Relaxed structures from a DFT study of B on Ga's site at the Sb core of the 30° Shockley partial in GaSb (F-43m)

They can include metastable forms and reference structures, such as a clean host or a free molecule. Learned potentials proposed many of the starting structures, and made any amorphous part.

The defect in the dipole's cell (BGa287Sb288, charge +2), relaxed in r2SCAN:
576
Lattice="23.1983 -21.2788 1.0439 21.9976 21.2788 -0.9209 0 0 17.3492" pbc="T T T"
Sb 13.516 10.177 -0.388
Ga 16.041 11.051 -0.251
Ga 31.136 11.133 -0.317
Sb 18.598 6.628 -0.198
Sb 26.148 6.647 -0.167
Ga 21.109 7.507 -0.166
Ga 28.648 7.542 -0.223
Sb 21.085 10.166 -0.182
Sb 28.638 10.208 -0.232
Ga 23.593 11.045 -0.178
Sb 16.072 13.718 -0.221
Ga 18.595 14.595 -0.151
Ga 26.109 14.584 -0.172
Sb 23.715 3.095 -0.077
Ga 18.659 3.97 -0.124
Ga 26.211 3.987 -0.104
Sb 23.605 13.704 -0.14
Sb 26.122 17.242 -0.09
Sb 18.659 17.257 -0.057
Ga 21.18 18.155 -0.035
Ga 16.438 0.418 0.062
Ga 23.832 0.438 0.055
Sb 13.995 -0.54 0.155
Ga 13.987 -3.223 0.31
Ga 29.067 -3.098 0.268
Sb 31.692 -7.505 0.436
Sb 34.227 -3.88 0.436
B 11.599 -6.764 0.515
Ga 34.21 -6.567 0.537
Sb 11.604 -4.445 0.508
Sb 9.354 -7.492 0.616
Ga 6.61 -3.137 0.769
Ga 36.771 -3.039 0.929
Sb 6.655 -0.462 0.932
Ga 4.221 0.482 1.046
Sb 44.597 -0.456 1.183
Ga 42.119 0.449 1.253
Sb 4.571 3.121 1.304
Sb 36.936 -0.393 1.417
Ga 7.133 3.973 1.372
Sb 7.184 6.638 1.48
Ga 37.315 4.062 1.627
Sb 37.353 6.702 1.668
Ga 9.717 7.496 1.694
Sb 12.356 3.027 1.832
Sb 34.833 3.218 1.831
Ga 32.362 7.563 1.8
Sb 32.341 10.202 1.825
Ga 12.255 11.093 1.754
Sb 14.808 6.628 1.862
Sb 29.887 6.639 1.936
Sb 17.31 10.174 1.931
Ga 27.353 11.045 1.939
Sb 10.388 -0.744 2.001
Ga 14.86 3.966 1.95
Ga 29.949 3.982 2.006
Sb 22.376 6.63 2.011
Ga 17.325 7.512 1.954
Ga 24.879 7.51 2
Sb 24.852 10.166 1.985
Ga 19.825 11.052 1.983
Sb 19.846 13.714 2.022
Sb 27.397 13.695 1.951
Ga 22.358 14.596 2.036
Sb 32.521 -0.439 2.133
Sb 19.94 3.093 2.068
Sb 27.464 3.09 2.067
Ga 22.443 3.973 2.078
Sb 22.403 17.256 2.13
Ga 24.909 18.152 2.103
Sb 25.131 -0.452 2.214
Ga 20.093 0.443 2.244
Ga 27.624 0.435 2.171
Ga 22.764 -17.263 2.348
Sb 17.604 -0.45 2.292
Ga 12.733 0.417 2.262
Sb 20.262 -18.163 2.387
Sb 22.834 -14.607 2.437
Ga 25.345 -13.724 2.445
Ga 22.825 -6.64 2.447
Sb 22.768 -3.984 2.374
Ga 17.748 -3.102 2.397
Ga 25.273 -3.107 2.378
Ga 17.848 -13.704 2.501
Sb 17.85 -11.053 2.528
Sb 25.369 -11.064 2.479
Ga 20.349 -10.175 2.479
Ga 27.886 -10.188 2.524
Sb 12.698 -7.487 2.451
Sb 20.321 -7.52 2.463
Sb 27.875 -7.528 2.498
Ga 15.241 -6.66 2.495
Sb 15.266 -4.008 2.485
Sb 30.352 -3.981 2.48
Ga 32.863 -3.056 2.533
Ga 12.817 -10.151 2.612
Ga 30.393 -6.642 2.579
Ga 10.349 -3.342 2.592
Sb 32.941 -11.101 2.687
Sb 35.477 -7.504 2.741
Ga 34.809 0.706 2.67
Ga 7.915 -6.715 2.772
Sb 7.839 -4.077 2.886
Ga 38.009 -6.656 2.98
Ga 8.132 0.418 2.989
Sb 38.064 -3.992 3.073
Ga 40.61 -3.125 3.162
Sb 3.052 -0.458 3.216
Ga 0.578 0.459 3.287
Sb 40.887 -0.469 3.406
Ga 38.417 0.398 3.519
Sb 8.442 3.043 3.525
Sb 38.537 3.091 3.742
Ga 36.097 7.604 3.834
Ga 11.002 3.877 3.924
Sb 10.995 6.569 3.893
Ga 33.629 4.174 3.99
Sb 33.589 6.782 3.982
Ga 13.514 7.497 4.005
Sb 13.517 10.177 3.95
Ga 31.095 11.057 4.018
Sb 18.598 6.632 4.14
Ga 28.635 7.518 4.111
Sb 28.599 10.169 4.102
Ga 16.038 11.058 4.087
Sb 16.062 13.727 4.121
Ga 26.147 14.594 4.141
Sb 16.149 3.09 4.163
Sb 31.21 3.093 4.159
Ga 18.664 3.974 4.217
Ga 26.204 3.97 4.231
Sb 26.14 6.627 4.167
Ga 21.11 7.511 4.171
Sb 21.091 10.171 4.152
Ga 23.6 11.052 4.155
Sb 23.631 13.712 4.183
Ga 18.585 14.598 4.193
Sb 26.16 17.255 4.241
Ga 31.28 0.41 4.312
Sb 23.711 3.088 4.257
Sb 18.639 17.259 4.295
Ga 21.157 18.154 4.309
Sb 28.808 -0.455 4.394
Sb 21.389 -0.45 4.399
Ga 16.291 0.445 4.433
Ga 23.877 0.435 4.375
Sb 23.999 -18.157 4.513
Ga 26.522 -17.259 4.523
Ga 21.504 -3.105 4.532
Sb 13.791 -0.479 4.548
Ga 19.019 -17.266 4.571
Sb 26.596 -14.603 4.618
Ga 21.582 -13.72 4.613
Sb 21.597 -11.062 4.646
Ga 24.104 -10.182 4.643
Sb 24.084 -7.524 4.625
Ga 19.031 -6.644 4.614
Sb 19.009 -3.989 4.563
Sb 26.543 -3.994 4.57
Ga 14.006 -3.128 4.649
Ga 29.052 -3.101 4.612
Sb 19.082 -14.608 4.653
Ga 29.123 -13.729 4.681
Sb 29.158 -11.063 4.706
Ga 16.592 -10.173 4.7
Sb 16.523 -7.526 4.663
Ga 26.597 -6.651 4.651
Sb 14.09 -11.028 4.763
Ga 31.683 -10.181 4.829
Sb 31.697 -7.503 4.773
Ga 11.547 -6.656 4.768
Sb 34.246 -3.882 4.77
Ga 34.219 -6.569 4.872
Sb 11.522 -3.991 4.86
Sb 9.077 -7.575 4.969
Ga 6.669 -3.144 5.101
Ga 36.815 -3.081 5.247
Sb 6.919 -0.481 5.209
Ga 34.896 0.701 5.184
Ga 4.42 0.454 5.333
Sb 44.51 -0.456 5.554
Ga 42.03 0.454 5.641
Sb 4.597 3.111 5.63
Sb 37.181 -0.461 5.703
Ga 7.144 3.972 5.686
Sb 7.194 6.638 5.802
Ga 37.336 4.084 5.914
Sb 37.35 6.727 5.987
Ga 9.725 7.496 6.023
Sb 34.873 3.201 6.081
Ga 12.256 11.096 6.091
Sb 12.322 3.026 6.191
Sb 14.798 6.62 6.205
Ga 32.352 7.576 6.185
Sb 32.338 10.212 6.183
Ga 14.847 3.953 6.296
Ga 29.94 3.983 6.307
Sb 22.375 6.628 6.347
Sb 29.879 6.639 6.276
Ga 17.319 7.507 6.292
Ga 24.876 7.503 6.334
Sb 17.31 10.171 6.265
Sb 24.842 10.158 6.323
Ga 19.827 11.047 6.318
Ga 27.341 11.031 6.283
Sb 27.332 13.683 6.32
Sb 32.745 -0.381 6.415
Sb 19.946 3.094 6.404
Sb 27.455 3.088 6.408
Ga 22.446 3.972 6.415
Sb 19.856 13.709 6.35
Ga 22.37 14.595 6.361
Ga 24.92 18.157 6.426
Ga 20.122 0.443 6.542
Sb 22.414 17.255 6.454
Sb 17.642 -0.453 6.563
Sb 25.093 -0.458 6.58
Ga 27.574 0.432 6.553
Sb 20.245 -18.159 6.731
Ga 22.753 -17.26 6.69
Sb 22.76 -3.987 6.716
Ga 17.752 -3.106 6.724
Ga 25.265 -3.111 6.719
Sb 22.826 -14.603 6.778
Ga 17.849 -13.696 6.831
Ga 25.338 -13.714 6.785
Sb 25.368 -11.056 6.816
Ga 20.343 -10.17 6.817
Sb 20.296 -7.516 6.793
Sb 27.882 -7.517 6.835
Ga 22.806 -6.644 6.781
Sb 15.272 -4.011 6.805
Sb 30.376 -3.959 6.811
Ga 12.57 0.422 6.766
Sb 17.843 -11.046 6.864
Ga 27.887 -10.18 6.862
Sb 12.824 -7.574 6.924
Ga 15.307 -6.666 6.862
Ga 30.405 -6.626 6.913
Ga 32.892 -3.018 6.855
Sb 32.944 -11.102 7.022
Ga 12.845 -10.211 6.962
Sb 35.474 -7.502 7.083
Ga 10.306 -3.261 7.136
Ga 7.824 -6.725 7.163
Ga 38.004 -6.653 7.332
Sb 7.818 -4.086 7.257
Sb 38.045 -3.986 7.441
Ga 40.584 -3.11 7.514
Sb 3.11 -0.451 7.477
Ga 7.941 0.479 7.497
Ga 0.633 0.46 7.564
Sb 10.292 -0.669 7.75
Sb 40.762 -0.444 7.803
Sb 8.396 3.09 7.885
Ga 38.272 0.499 7.954
Sb 38.5 3.165 8.091
Sb 10.985 6.582 8.237
Ga 36.105 7.578 8.188
Ga 10.979 3.896 8.275
Ga 33.642 4.011 8.303
Sb 33.624 6.668 8.309
Ga 13.51 7.502 8.344
Sb 13.518 10.181 8.287
Sb 28.591 10.155 8.443
Ga 16.044 11.053 8.424
Ga 31.075 11.063 8.36
Sb 16.168 3.089 8.499
Sb 31.176 3.119 8.487
Sb 18.603 6.64 8.476
Sb 26.127 6.624 8.508
Ga 21.114 7.512 8.509
Ga 28.623 7.503 8.452
Sb 21.086 10.17 8.493
Ga 23.593 11.047 8.496
Sb 16.079 13.719 8.454
Sb 23.597 13.706 8.534
Ga 18.604 14.596 8.523
Ga 26.096 14.589 8.501
Ga 31.405 0.475 8.559
Sb 23.706 3.085 8.598
Ga 18.671 3.984 8.551
Ga 26.201 3.97 8.571
Sb 26.121 17.246 8.584
Sb 18.66 17.259 8.616
Ga 21.181 18.155 8.639
Sb 28.911 -0.448 8.692
Ga 23.828 0.43 8.73
Ga 16.46 0.452 8.737
Sb 24.011 -18.157 8.84
Ga 26.532 -17.261 8.847
Sb 14.018 -0.48 8.828
Sb 21.337 -0.449 8.751
Ga 19.011 -17.258 8.917
Sb 26.602 -14.604 8.945
Sb 18.997 -3.986 8.906
Sb 26.551 -3.987 8.905
Ga 21.493 -3.103 8.872
Ga 29.065 -3.099 8.942
Sb 19.071 -14.6 8.994
Ga 21.574 -13.716 8.953
Ga 29.13 -13.737 9.01
Sb 21.593 -11.057 8.984
Sb 29.159 -11.069 9.04
Ga 16.587 -10.18 9.046
Ga 24.102 -10.179 8.981
Sb 16.551 -7.529 9.038
Sb 24.076 -7.52 8.96
Ga 19.048 -6.643 8.973
Ga 26.595 -6.646 8.986
Ga 14.037 -3.142 8.983
Sb 14.088 -11.052 9.139
Sb 31.692 -7.505 9.11
Sb 34.227 -3.879 9.111
Ga 31.683 -10.184 9.164
Ga 11.61 -6.824 9.179
Ga 34.211 -6.567 9.212
Sb 11.627 -4.211 9.183
Sb 9.081 -7.583 9.307
Ga 6.608 -3.128 9.441
Ga 36.772 -3.037 9.603
Sb 6.652 -0.451 9.605
Ga 4.215 0.483 9.72
Sb 44.598 -0.456 9.857
Ga 42.121 0.45 9.927
Sb 4.567 3.123 9.979
Ga 7.123 3.991 10.046
Sb 36.936 -0.391 10.09
Sb 7.181 6.651 10.155
Ga 37.31 4.079 10.307
Sb 37.341 6.723 10.356
Ga 9.718 7.498 10.369
Ga 12.257 11.095 10.429
Sb 12.36 3.045 10.509
Sb 34.832 3.22 10.506
Sb 14.811 6.636 10.539
Ga 32.359 7.567 10.476
Sb 32.34 10.205 10.502
Ga 14.866 3.976 10.627
Sb 29.886 6.634 10.611
Ga 17.329 7.517 10.631
Sb 17.313 10.179 10.607
Ga 27.342 11.036 10.62
Sb 10.367 -0.676 10.679
Sb 19.94 3.093 10.744
Sb 27.462 3.087 10.743
Ga 29.949 3.978 10.682
Sb 22.372 6.627 10.688
Ga 24.873 7.504 10.678
Sb 24.843 10.16 10.663
Ga 19.829 11.054 10.66
Sb 19.852 13.716 10.701
Sb 27.337 13.689 10.652
Ga 22.367 14.596 10.721
Sb 32.522 -0.437 10.808
Ga 27.623 0.432 10.846
Ga 22.442 3.971 10.754
Sb 22.404 17.257 10.806
Ga 24.909 18.152 10.78
Sb 25.129 -0.455 10.889
Ga 12.734 0.438 10.94
Ga 20.094 0.442 10.92
Ga 22.764 -17.262 11.021
Sb 22.765 -3.986 11.049
Sb 17.607 -0.449 10.966
Sb 20.261 -18.162 11.059
Sb 22.832 -14.605 11.109
Ga 25.344 -13.723 11.118
Sb 20.3 -7.517 11.15
Ga 22.81 -6.642 11.126
Ga 17.748 -3.103 11.075
Ga 25.271 -3.109 11.053
Ga 17.841 -13.698 11.18
Sb 25.367 -11.064 11.151
Sb 17.842 -11.048 11.209
Ga 20.342 -10.171 11.158
Ga 27.885 -10.19 11.197
Sb 27.873 -7.529 11.169
Ga 15.3 -6.663 11.224
Sb 15.268 -4.008 11.162
Sb 30.352 -3.981 11.154
Ga 32.862 -3.056 11.208
Ga 12.845 -10.208 11.346
Ga 30.391 -6.642 11.252
Ga 10.335 -3.265 11.29
Ga 34.81 0.707 11.344
Sb 32.943 -11.099 11.362
Sb 12.82 -7.569 11.409
Sb 35.479 -7.503 11.415
Ga 7.829 -6.714 11.49
Sb 7.841 -4.072 11.554
Ga 38.012 -6.655 11.654
Sb 38.066 -3.991 11.747
Ga 8.113 0.454 11.666
Ga 40.612 -3.126 11.836
Sb 3.054 -0.458 11.894
Ga 0.579 0.458 11.962
Sb 40.888 -0.469 12.08
Ga 38.418 0.398 12.19
Sb 8.432 3.068 12.201
Sb 38.538 3.091 12.412
Ga 36.097 7.605 12.549
Ga 10.999 3.879 12.602
Sb 10.995 6.571 12.571
Sb 13.517 10.178 12.626
Ga 33.629 4.173 12.665
Sb 33.588 6.781 12.658
Ga 13.514 7.497 12.682
Ga 31.094 11.056 12.696
Sb 16.149 3.089 12.839
Sb 31.21 3.093 12.836
Sb 18.598 6.632 12.816
Sb 26.139 6.626 12.843
Ga 21.109 7.511 12.849
Ga 28.634 7.517 12.785
Sb 21.091 10.171 12.831
Sb 28.599 10.169 12.779
Ga 16.038 11.059 12.763
Ga 23.599 11.052 12.837
Sb 16.062 13.728 12.796
Sb 23.711 3.088 12.933
Ga 18.663 3.974 12.893
Ga 26.204 3.97 12.906
Sb 23.633 13.712 12.88
Ga 18.586 14.597 12.869
Ga 26.148 14.594 12.859
Sb 26.16 17.256 12.918
Ga 31.28 0.41 12.987
Sb 18.64 17.258 12.969
Ga 21.158 18.153 12.986
Sb 21.389 -0.45 13.075
Sb 28.808 -0.455 13.069
Ga 16.29 0.444 13.105
Ga 23.877 0.434 13.051
Sb 23.999 -18.157 13.186
Ga 19.02 -17.267 13.245
Ga 26.521 -17.258 13.198
Sb 19.01 -3.991 13.242
Sb 26.543 -3.994 13.245
Ga 21.505 -3.105 13.209
Sb 13.79 -0.481 13.22
Sb 19.083 -14.609 13.327
Sb 26.596 -14.602 13.292
Ga 21.583 -13.721 13.286
Sb 21.597 -11.062 13.32
Ga 24.105 -10.182 13.317
Sb 24.085 -7.525 13.297
Ga 26.598 -6.652 13.324
Ga 19.033 -6.645 13.326
Ga 14.006 -3.129 13.325
Ga 29.052 -3.102 13.287
Ga 29.122 -13.728 13.359
Sb 29.157 -11.062 13.381
Ga 16.591 -10.171 13.39
Sb 16.522 -7.524 13.41
Sb 31.697 -7.503 13.446
Sb 34.247 -3.882 13.444
Sb 14.09 -11.027 13.515
Ga 31.683 -10.181 13.503
Ga 34.22 -6.569 13.545
Sb 11.52 -3.988 13.536
Sb 9.072 -7.575 13.644
Ga 11.545 -6.653 13.609
Ga 6.668 -3.142 13.766
Ga 36.815 -3.081 13.92
Sb 6.921 -0.48 13.882
Ga 34.896 0.7 13.858
Ga 4.422 0.454 14.013
Sb 44.511 -0.456 14.229
Ga 42.031 0.452 14.316
Sb 4.596 3.111 14.306
Sb 37.182 -0.463 14.375
Ga 7.143 3.972 14.371
Sb 7.193 6.638 14.483
Ga 37.342 4.066 14.592
Sb 37.363 6.704 14.673
Ga 9.724 7.497 14.7
Sb 34.874 3.198 14.756
Ga 12.255 11.096 14.766
Sb 12.316 3.008 14.868
Sb 14.795 6.612 14.881
Ga 32.354 7.571 14.86
Sb 17.307 10.167 14.941
Sb 32.339 10.207 14.86
Ga 14.84 3.942 14.972
Ga 29.94 3.986 14.983
Sb 22.378 6.629 15.023
Sb 29.88 6.643 14.951
Ga 17.315 7.502 14.968
Ga 24.881 7.507 15.012
Sb 24.85 10.163 15.001
Ga 19.824 11.045 14.995
Ga 27.35 11.038 14.963
Sb 19.85 13.707 15.03
Sb 27.387 13.686 15.022
Ga 22.363 14.594 15.046
Sb 32.745 -0.382 15.09
Sb 19.945 3.092 15.079
Sb 27.457 3.09 15.083
Ga 22.447 3.973 15.091
Sb 22.414 17.255 15.131
Ga 24.92 18.158 15.104
Sb 17.639 -0.457 15.237
Ga 20.12 0.442 15.218
Ga 27.575 0.434 15.229
Sb 25.095 -0.456 15.255
Sb 20.247 -18.161 15.404
Ga 22.754 -17.261 15.365
Sb 22.764 -3.987 15.392
Ga 17.752 -3.109 15.4
Ga 25.268 -3.109 15.394
Ga 12.565 0.398 15.444
Sb 22.828 -14.605 15.451
Ga 17.855 -13.7 15.509
Ga 25.34 -13.715 15.459
Sb 17.851 -11.05 15.544
Sb 25.37 -11.057 15.49
Ga 20.35 -10.175 15.495
Ga 27.889 -10.18 15.538
Sb 20.32 -7.52 15.479
Sb 27.886 -7.518 15.508
Ga 22.824 -6.642 15.46
Sb 15.27 -4.015 15.482
Sb 30.377 -3.959 15.486
Ga 32.892 -3.019 15.529
Ga 15.233 -6.664 15.596
Ga 30.407 -6.626 15.586
Sb 32.943 -11.101 15.698
Ga 12.817 -10.147 15.698
Sb 35.472 -7.503 15.757
Ga 10.317 -3.337 15.835
Sb 12.691 -7.487 15.889
Ga 7.9 -6.725 15.875
Sb 7.808 -4.089 15.926
Ga 38.002 -6.652 16.006
Sb 38.045 -3.986 16.115
Ga 40.585 -3.114 16.188
Sb 3.11 -0.451 16.155
Ga 7.964 0.443 16.174
Ga 0.633 0.46 16.24
Sb 10.308 -0.737 16.433
Sb 40.765 -0.449 16.477
Ga 38.275 0.487 16.628
Sb 8.404 3.065 16.558
Sb 38.507 3.148 16.765
Ga 10.978 3.889 16.95
Sb 10.984 6.576 16.911
Ga 36.109 7.563 16.861
Ga 33.644 4.008 16.977
Sb 33.625 6.664 16.983
Ga 13.507 7.498 17.019
Ga 31.406 0.475 17.233
Sb 16.155 3.063 17.174
Sb 31.177 3.119 17.161
Sb 21.341 -0.445 17.425
Sb 28.912 -0.447 17.367
Sb 24.011 -18.158 17.515
Ga 26.533 -17.262 17.524
Ga 21.497 -3.099 17.547
Ga 19.014 -17.264 17.591
Sb 26.602 -14.606 17.621
Ga 21.581 -13.721 17.628
Sb 24.092 -7.521 17.635
Ga 19.061 -6.64 17.645
Sb 19.001 -3.984 17.58
Sb 26.554 -3.986 17.58
Sb 19.079 -14.606 17.668
Ga 29.131 -13.74 17.689
Sb 21.602 -11.062 17.659
Sb 29.159 -11.071 17.717
Ga 16.59 -10.181 17.72
Ga 24.109 -10.18 17.656
Sb 16.565 -7.528 17.711
Ga 26.606 -6.645 17.661
Sb 14.094 -11.067 17.812
Ga 31.682 -10.184 17.839
